Computed values

Calculations on trigonal CO2Ti6 (No. 162) with r2SCAN meta-GGA yield a density of 4.94 g cm⁻³, a formation energy with respect to competing phases of 53 meV/atom, a crystal binding energy relative to isolated atoms of 6.14 eV atom⁻¹ and a DOS at the Fermi level of 0.78 per eV per atom.

With r2SCAN meta-GGA, we obtain for Ti2CuAuSi2 (Immm) a cell volume per atom of 15 A^3/atom.

Calculations on cubic N16Zr15 (No. 229) with r2SCAN meta-GGA yield a calculated VBM–CBM gap of 0.0 eV.

Calculations on tetragonal BeTe (No. 136) with HSE06 hybrid DFT yield a formation energy of -0.4 eV atom⁻¹.

Calculations on rhombohedral BeCo2CuSi4 (No. 166) with r2SCAN meta-GGA yield a density of 5.23 g cm⁻³, a formation energy with respect to competing phases of 149 meV/atom, a crystal binding energy relative to isolated atoms of 4.66 eV atom⁻¹ and a DOS at the Fermi level of 0.25 per eV per atom.

Calculations on trigonal Al10BZn6 (No. 164) with r2SCAN meta-GGA yield a density of 4.44 g cm⁻³, a formation energy with respect to competing phases of 23 meV/atom, a crystal binding energy relative to isolated atoms of 2.98 eV atom⁻¹ and a DOS at the Fermi level of 0.29 per eV per atom.

Calculations on Al2O3 (R-3m) with r²SCAN+rVV10 yield a density of 3.36 g cm⁻³, a formation energy with respect to competing phases of 246 meV/atom, a crystal binding energy relative to isolated atoms of 6.33 eV atom⁻¹ and a DOS at the Fermi level of 0.11 per eV per atom. Experimentally, Al2O3 (phase not stated) has a cohesive energy of 3077 kJ/mol (298 K, atomisation enthalpy at 25 C, from thermochemical cycle). Experimentally, Al2O3 (trigonal, R-3c) has a density of 3.9 g/cm³.

With r2SCAN meta-GGA, we obtain for trigonal GeO6TeZn (No. 149) a density of 6.19 g cm⁻³, a formation energy with respect to competing phases of 5 meV/atom and a crystal binding energy relative to isolated atoms of 4.16 eV atom⁻¹.

Calculations on monoclinic Cd3Li6MgO12Sb2 (No. 3) with r2SCAN meta-GGA yield a shear modulus μ of 56 GPa and a Young's modulus E of 143 GPa.

With r²SCAN+rVV10, we obtain for CdZn2Sn3N6 (Pna21) a density of 6.73 g cm⁻³, a formation energy with respect to competing phases of 32 meV/atom and a crystal binding energy relative to isolated atoms of 3.71 eV atom⁻¹.

Calculations on K2Hf9N12 (C2/m) with r2SCAN meta-GGA yield a surface energy of the most stable facet and termination of 0.42 J/m2.

Calculations on tetragonal FeHg2Ti2 (No. 139) with r2SCAN meta-GGA yield a magnetic moment of 0.0 Bohr magnetons per atom.

With BEEF-vdW, on RPBE's structures, we obtain for the (001) surface of SrRh (I41/amd) (slab: large) a BEEF-vdW hydrogen adsorption energy E_ads of -0.46 eV, a CH3 adsorption energy (BEEF-vdW) of 0.48 eV and a ΔE_H* − ΔE_CH3* (BEEF-vdW) of -0.94 eV.

With r2SCAN meta-GGA, we obtain for the triclinic CuGe12P3Si16(001) surface (No. 1) an E_surf of 1.1 J/m2.

With r²SCAN+rVV10, we obtain for tetragonal Co2GaSbTa2 (No. 115) a formation energy of -0.3 eV atom⁻¹.

With r2SCAN meta-GGA, we obtain for RuPSe (P21/c) a cell volume per atom of 17 A^3/atom.

With r2SCAN meta-GGA, we obtain for cubic Ag3Nb4O12 (No. 204) a formation energy of -2.2 eV atom⁻¹.

With r2SCAN meta-GGA, we obtain for V48Ga15BC15N (P1) a cell volume per atom of 12 A^3/atom.

Calculations on trigonal B6Hf4PbTl (No. 156) with r2SCAN meta-GGA yield a density of 12.11 g cm⁻³, a crystal binding energy relative to isolated atoms of 6.40 eV atom⁻¹ and a DOS at the Fermi level of 0.215 per eV per atom.

With HSE06 (on a learned potential's structures, which DFT didn't relax again where its forces were small, with any size correction from that potential's own relaxations, and in HSE06's lattice), we obtain for orthorhombic Ge3Mg2O8 (No. 31) a copper interstitial migration energy along the most favorable pathway (HSE06) of 0.74 eV.

With r²SCAN+rVV10, we obtain for monoclinic O6Ti2V (No. 12) a maximum local moment m_max of 0.69 Bohr magnetons, a magnetisation μ_0M of 0.00 T and an energy change from FM to the most stable non-FM ordering of -4 meV per magnetic atom.

With G0W0 with the Bethe-Salpeter equation (from r²SCAN), we obtain for cubic ordered Mg0.75Zn0.25O (No. 221) a lowest direct exciton energy (G0W0+BSE) of 6.06 eV and a calculated exciton binding energy E_b accounted for in the optical band gap of 0.32 eV.

With r²SCAN+rVV10, we obtain for monoclinic ScSnF5·H2O (No. 8) a formation energy of -2.7 eV atom⁻¹.

Calculations on monoclinic Bi6LaS12Sb (No. 11) with r²SCAN+rVV10 yield a density of 6.33 g cm⁻³ and a crystal binding energy relative to isolated atoms of 3.65 eV atom⁻¹.

With r2SCAN meta-GGA, we obtain for rhombohedral AuNTaTi (No. 166) a bulk modulus of 209 GPa.

With r2SCAN meta-GGA, we obtain for tetragonal GeLi2O5Ti (No. 129) a cell volume per atom of 11 A^3/atom.

Calculations on 3R-CuInO2 with HSE06 hybrid DFT yield a calculated VBM–CBM gap of 1.7 eV.

With r2SCAN meta-GGA, we obtain for ZnTa27WSi8N40 (P3m1) a magnetic moment of 0.0 Bohr magnetons per atom.

With r2SCAN meta-GGA, we obtain for monoclinic Au3Co2Nb3 (No. 10) a formation energy of 0.0 eV atom⁻¹.

With r²SCAN+rVV10, we obtain for monoclinic Au5PtRb6Sb3Sn (No. 6) a cell volume per atom of 32 A^3/atom.

With r2SCAN meta-GGA, we obtain for cubic Mg6ScY (No. 215) a cell volume per atom of 24 A^3/atom.

With the study of adsorption in HSE06+D4 (starting from r²SCAN's structures), we obtain for the rhombohedral CuNa3Se2(11-20) surface (No. 167) a CO adsorption energy (HSE06+D4) of -0.25 eV.